| crystal | case | theory | remark | result |
|---|---|---|---|---|
| one Ag atom on free-standing pristine monolayer 1H-MoS2, at 2% biaxial tension | - | r2SCAN+rVV10 | this method missed its lab check | binding energy (at its deepest site, against the free atom, positive if bound) 0.86 eV; energy relative to the free atom (at the transition state for passing through) 3.85 eV; energy relative to bulk Ag (at its deepest site) 2.30 eV; energy relative to bulk Ag (at the transition state for passing through) 7.02 eV |
| wurtzite AlN with Y replacing Al at the 180° domain wall on (21-30) | IDB* with kinks every 2½ cells, wall stepping by motion of these kinks, -2% biaxial strain perpendicular to the polar axis, charge state 0, one defect per 81 Å² of wall area | LDA on r2SCAN+rVV10 geometries | not checked against measurements; a deeper place may be missing | binding energy to the wall (positive if they attract) 0.066 eV |